Simulation summary

Calculations on interstitial Ru in wurtzite GaN [P63mc] (in the lowest form on its migration path) with HSE (remark: not checked against measurements) yield a lowest diagonal component of the elastic dipole tensor in its principal axes, for charge state +2 and a Fermi level at the valence band edge (positive if it swells the crystal) of 7.9 eV, a middle of the three eigenvalues of the elastic dipole P, charge state q = +2, Fermi level pinned at the VBM, P > 0 for expansion of 20.7 eV and a highest elastic dipole principal value for the defect with charge +2, Fermi level at the top of the valence band (expansion positive) of 20.7 eV.

With harmonic transition-state theory on optB88-vdW//rev-vdW-DF2, we obtain for the dissociation of adsorbed EtCpH into adsorbed EtCp and H on Rh(111) (EtCpH: 1-ethylcyclopentadiene) (remark: the same calculation in rev-vdW-DF2 missed its lab check on barriers) a 200 °C forward rate constant, log10(k/s⁻¹) of 10.1, a 300 °C forward rate constant, log10(k/s⁻¹) of 10.7, a 400 °C forward rate constant, log10(k/s⁻¹) of 11.1, a log10 kb (s⁻¹ per site, unit coverages) at 300 °C of 4.9 and a log10 of the reactive sticking probability at 300 °C of 0.0.

With r²SCAN, we obtain for S segregated at the Σ3 (111)[1-10] symmetric tilt grain boundary in fcc Ir (optimal segregation site, A = 0.77 nm² per solute atom) a distance between the sulfur solute and its closest iridium neighbor of 2.34 angstrom, an atoms-in-molecules (AIM) charge of the S solute atom of -0.19 e and a Voronoi volume VV of solute S of 14.2 Å3.

Calculations on SiBrCl* → SiBr* + Cl* on the Si-terminated C54-TiSi2(111) surface with RPBE//rev-vdW-DF2 (remark: the saddle has no imaginary mode on a rigid slab; the surface itself rearranges) yield an activation energy (Ea) relative to the adsorbed reactant state of 0.75 eV.

Calculations on perovskite CaTiO3 with 1 Al and 1 Ta both substituting for Ti per 8 formula units (lowest-energy config. found, stress = 0, SG P-1, pseudocubic a ≤ b ≤ c) with r2SCAN+rVV10 (remark: not checked against measurements) yield a cell length a of 3.803 angstrom, a b-axis lattice constant of 3.807 angstrom, a c of 3.810 angstrom, a formula unit volume Vfu of 55.16 Å3, an average M–X–M angle between connected octahedra of 155.1 deg and a largest cell-angle deviation Δθ_max from 90° of 0.7 deg.

With r²SCAN, we obtain for an O atom (bonded to 1 In, 1 Ga and 1 Zn; to 2 In, 1 Ga and 1 Zn without the defect; 3.47 Å from the defect) at interstitial H (charge -1; as a hydroxyl; nearest metals Zn at 2.4 Å, Zn at 2.7 Å, In at 2.7 Å, In at 2.7 Å and In at 2.8 Å) in a-InGaZnO (In:Ga:Zn = 1:3:6) (remark: such values missed their lab check; a learned potential made the glass; metals trap two of the electrons, and in HSE06 such forms are almost never as stable as charge +1; includes a lasting rearrangement of the glass) a C_Q(¹⁷O) of 4.41 MHz and an EFG asymmetry parameter η of 0.63.

With optB88-vdW//rev-vdW-DF2, we obtain for H2 on H-precovered Mo(110) (10.7 H/nm²) (supercell area of 1.12 nm²) (remark: the same calculation in rev-vdW-DF2 missed its lab check on clean surfaces; it may split as it lands) an adsorption energy E_ads (negative = bound) of -0.11 eV and an adsorption energy penalty vs. the clean surface (positive = weaker binding) of 0.24 eV.

With PBEsol ΔSCF on r2SCAN+rVV10 geometries, we obtain for a surface Ru atom (bonded to 6 Al and 4 Ru, and to O of the adsorbate; level with the adsorbate-free surface's top heavy atom) beside intact adsorbed MoOCl4 on bare (110) face of RuAl (at a coverage of 1.00/nm²) (remark: its lab check passed, but had no case like this; its calibration, in a metal, may not carry over; at best metastable, as a reacted form is lower) a Ru 3d5/2 binding energy (referenced to the Fermi level, calibrated to one measured line) of 278.56 eV.